Ag2CdSiO4 (#7) / r²SCAN+rVV10 / mean atomic volume 13.8 Å^3/atom
LiInSn2Sb4 (I-42m) / r²SCAN+rVV10 / enthalpy of formation -0.14 eV atom⁻¹
Ni3CoTe8 (#148), (3-1-21) slab / r2SCAN / surface energy γ 0.38 J m-2
MgZrN2 (#166), neutral N vacancy / r2SCAN / vacancy-induced Δμ_tot 0.00 μ_B